First-principles data

HISS run on AgNi₄ in R3̄m, fixed Pd₄Ag cell finished: magnetization M = 0.93 μ_B/atom
HSE12 run on cubic calcium ferrate(IV), fixed SrFeO₃ cell finished: magnetization M = 0.80 μ_B/atom
PBEsol+U run on CoCu₂Br₄ in I4̄2m finished: magnetization M = 0.43 μ_B/atom
HSE06 run on CeRbS₂ in R3̄m, +2.4% strain applied along the [11̄00] axis finished: magnetization M = 0.25 μ_B/atom
LAK run on Fe₃Ir₃CrV in P6̄m2 (remark: doubtful: the cells may be in different spin or electronic states, so their differences needn't come from the stated change) finished: magnetization M = 1.05 μ_B/atom
HSE06 run on Pd₃VSc₂ in P2/m finished: magnetization M = 0.53 μ_B/atom
AM05 run on NiCo2Pd in P4mm finished: magnetization M = 1.09 μ_B/atom
LDA run on Fe₃V in Pm3̄m, +1% strain applied along the [111] axis (remark: doubtful) finished: magnetization M = 0.84 μ_B/atom
r2SCAN+rVV10 run on CrAlSe3 in Cmc21 finished: magnetization M = 0.60 μ_B/atom
vdW-DF-cx run on Ga₂NiRh₃ in P3̄m1, +0.75% [0001]/[112̄0] shear strain finished: magnetization M = 0.15 μ_B/atom
HSE06 run on Fe₃LaSr₂O₉ in P3̄m1 finished: magnetization M = 0.87 μ_B/atom
HSE06+D3(BJ) run on 1T-VS2 in P-3m1, +2.4% uniaxial strain along [11-20], other dimensions held finished: magnetization M = 0.33 μ_B/atom
WC run on PbMnLa in P4/nmm (remark: not the ground state) finished: magnetization M = 1.25 μ_B/atom
MN15-L run on SnVSSe₃ in Cm finished: magnetization M = 0.17 μ_B/atom
LDA run on GaCr in Cmcm finished: magnetization M = 0.25 μ_B/atom
HSEsol run on Gd3AlC in Pm-3m, -2.4% biaxial strain in the (001) plane finished: magnetization M = 4.24 μ_B/atom
OFR2 run on RhAuMnHf in F4̄3m finished: magnetization M = 1.13 μ_B/atom
HSE06 run on Ni₃Fe₆SiGe₂ in Imm2 finished: magnetization M = 1.50 μ_B/atom
optB86b-vdW run on Fe2Ga2S5 in P-3m1, -1.2% uniaxial strain along [11-20] (remark: not the ground state) finished: magnetization M = 0.82 μ_B/atom
r2SCAN run on Cu₄InEr in F4̄3m finished: magnetization M = 0.50 μ_B/atom
WC run on CoAuP in F4̄3m finished: magnetization M = 0.42 μ_B/atom
HLE17 run on RuLaBa₂O₆ in R3̄, biaxially strained by +0.75% in the (0001) plane (remark: not the ground state) finished: magnetization M = 0.30 μ_B/atom
r2SCAN-L run on Co₂Si (dicobalt silicide) in Fm3̄m (remark: doubtful) finished: magnetization M = 0.10 μ_B/atom
LDA run on NaFe2BiO6 in R3 finished: magnetization M = 0.73 μ_B/atom